Within r2SCAN meta-GGA, Ca on Ga's site next to interstitial Be in wurtzite GaN [P63mc] (charge +1, C1 but nearly Cs symmetry, local vibrational mode: the 5th highest of 9 found about its light atoms, in a phonon gap) (remark: further local modes may be missing) is found to have a mode kinetic energy fraction on the top contributor of 3 nearby N atoms of 0.18, a normalized kinetic energy distribution (KED) weight in the mode for a neighboring N atom 1.59 Å away from the defect's Be of 0.15, a normalized kinetic energy distribution (KED) weight in the mode for a neighboring N atom 1.67 Å away from the defect's Be of 0.15, a kinetic energy distribution (KED) fraction for the Be atom in the defect of 0.10, a modal KE fraction (nearby N, 2nd highest value of 3) of 0.07 and a normalized kinetic energy distribution (KED) weight in the mode for a neighboring N atom 1.68 Å away from the defect's Be of 0.07.